We ran PET-OMat-S (machine-learned potential) on Ti2TaCrN3 (space group C2/m) and found that its energy of mixing from Ti2Cr2N3 and Ti2Ta2N3 in the I4/mmm structure is 12.53 meV/atom.